DFT results

## Hg4SiS6 (Cc)
r²SCAN+rVV10 results
shear modulus μ: 18 GPa
elastic modulus: 48 GPa

## Al2CaO4 (P21/m)
DFT-HSE06 results
min[E_CB2(k) − E_CB1(k)] for k near the CBM (HSE06, up to 5 eV): 0.34 eV

## Cs2Sb3Te6 (C2/m), (131) surface
r²SCAN+rVV10 results
E_surf: 0.24 J m-2

## Mo3Zn2GaN (Fd-3m)
DFT-r2SCAN results
density ρ: 9.28 g/cm³
crystal binding energy relative to isolated atoms: 4.13 eV/atom
total density of states (TDOS) at E_F: 0.246 per eV per atom